First-principles data

PdKNa₂Cl₅F (space group Cm, monoclinic) | HSE06 hybrid DFT | density of states within about 0.2 eV of the Fermi level: 0.163 states/eV per atom
Ti2VWN2 (space group P4mm) | TM | density of states within about 0.2 eV of the Fermi level: 0.650 states/eV per atom
MoNbTiSi₅ (space group P4/mmm, tetragonal) | HSE06 hybrid DFT | density of states within about 0.2 eV of the Fermi level: 0.517 states/eV per atom
Mo₅Ti₃ (space group P4̄m2, tetragonal) | DFT-LDA | density of states within about 0.2 eV of the Fermi level: 1.206 states/eV per atom
BaSr2CaPt (space group P4/mmm) | HSE12s | density of states within about 0.2 eV of the Fermi level: 0.683 states/eV per atom
GaBiSe₂Te (space group P2₁/m, monoclinic), pressurized to 3 GPa | rVV10 | density of states within about 0.2 eV of the Fermi level: 0.102 states/eV per atom
Nb₂CSb (space group P6₃/mmc, hexagonal), in the Hf₂CSb lattice | WC | density of states within about 0.2 eV of the Fermi level: 0.744 states/eV per atom
rock-salt GaAs (space group Fm-3m) | DFT-LDA | density of states within about 0.2 eV of the Fermi level: 0.533 states/eV per atom | mean Fermi velocity: 9.760 10⁵ m/s | energy relative to the zinc blende structure: 253.6 meV/atom
Fe₂V (space group Immm, orthorhombic) | DFT-LDA (remark: doubtful) | density of states within about 0.2 eV of the Fermi level: 0.726 states/eV per atom | mean Fermi velocity: 3.350 10⁵ m/s | spin polarisation near the Fermi level: 9.07 % | largest spin moment on one atom: 1.991 μB
InPdZr (space group Cmcm, orthorhombic) | r2SCAN meta-GGA | density of states within about 0.2 eV of the Fermi level: 0.587 states/eV per atom | Drude plasma energy (mean over directions): 3.749 eV | resistivity times mean free path, ρλ (mean over directions): 15.77 10⁻¹⁶ Ω m²
CoNiCu4 (space group P4/mmm) | DFT-LDA | density of states within about 0.2 eV of the Fermi level: 0.754 states/eV per atom | spin polarisation near the Fermi level: -35.36 % | largest spin moment on one atom: 1.563 μB
Nb₄B₂SnTe (space group P6̄m2, hexagonal), +2.4% strain applied along the [112̄0] axis | DFT (PBEsol) | density of states within about 0.2 eV of the Fermi level: 0.392 states/eV per atom | energy relative to the unstrained cell: 4.534 meV/atom | uniaxial stress, positive in tension: 4.093 GPa